Calculated properties

unsupported (111) nanosheet of 8 cation layers taken from the cubic P-43m polymorph of ZrO₂, unpassivated, symmetry enforced by one-shot HSE06 on r2SCAN+rVV10 orbitals and geometries (remark: not checked against measurements; keeps its phase only while its symmetry is held; the k-mesh can miss a band edge) => bulk-based electron affinity of the surface with the higher vacuum level 2.52 eV, E_vac − E_CBM(bulk) at the face with the lower vacuum level 2.44 eV
isolated slab with 2 metal-atom layers built from bulk P42/nmc Hf₀.₅Zr₀.₅O₂ in the (110) orientation, Miller indices referred to a 3.6 × 3.6 × 5.2 Å cell, alternating Hf and Zr planes, 2 H₂O adsorbed per 26 Å² cell on each surface by HSE06 on r2SCAN+rVV10 geometries (remark: not checked against measurements; sensitive to the arrangement of H; the k-mesh can miss a band edge) => bulk-referenced electron affinity (average of the two surfaces) 0.66 eV
isolated slab with 4 metal-atom layers built from bulk P42/nmc HfO₂ in the (001) orientation, bare slab, Miller indices for a 3.6 × 3.6 × 5.2 Å cell by one-shot HSE06 on r2SCAN+rVV10 orbitals and geometries (remark: not checked against measurements; it may have no barrier to the lower form; only metastable; the k-mesh can miss a band edge) => bulk-referenced electron affinity (average of the two surfaces) 2.55 eV